First-principles data

formula; symmetry; system; method; calculated bandgap [eV]
Cu3Al5(1 0 0) surface; C2/m, no. 12; 9.2 Å slab; DFT (PBEsol); 0.00